First-principles data

r2SCAN run on AgHfSc (Pnma) finished: density of states within about 0.4 eV of the Fermi energy = 1.005 states/eV per atom
HSE06 run on W2SnS5Te (Cm), sheet, 1 layer finished: calculated lowest direct bandgap = 0.987 eV
r2SCAN run on HgAg2GeSeTe3(010) slab (Cm), slab thickness = 4.4 Å finished: valence band maximum below the vacuum level = 5.68 eV
WC run on ZnRh2Ta(100) slab (I4/mmm), slab thickness = 8.1 Å finished: density of states within about 0.2 eV of the Fermi energy = 0.780 states/eV per atom
HSE06 run on ordered Ge0.4Si0.6 (C2/c) finished: shortest distance between non-H atoms = 2.349 Å
PBEsol run on Zn3Pd5Sr4 (P-6m2), point defect Au_{Pd} (site 2 of 4), on 1 of 15 sublattice sites finished: density of states within about 0.4 eV of the Fermi energy = 0.409 states/eV per atom
r2SCAN run on Ta5As2P3 (P-6m2), Ge substituting for As, 1 in 6 finished: substitution energy = 1.35 eV
LDA run on Pt2IrMo3(001) slab (P2/m), slab thickness = 13.3 Å finished: density of states within about 0.2 eV of the Fermi energy = 0.771 states/eV per atom
HSE06 run on Ga4Pt4La3 (C2/m), point defect Au_{Pt} (6-fold site), on 1 of 12 sublattice sites (remark: doubtful: it includes the strain energy of another functional's geometry) finished: substitution energy = 1.17 eV
r2SCAN run on AuPt2Fe(11-20) slab (R-3m), slab thickness = 4.1 Å finished: magnetic moment = 1.10 μB/atom
PBEsol run on Ti (titanium) (C2/m), point defect Ta_{Ti} (site 1 of 2), on 1 of 36 sublattice sites finished: substitution energy = 0.24 eV
HSE06 run on AuV8(100) slab (I4/mmm), slab thickness = 4.4 Å finished: work function φ = 3.67 eV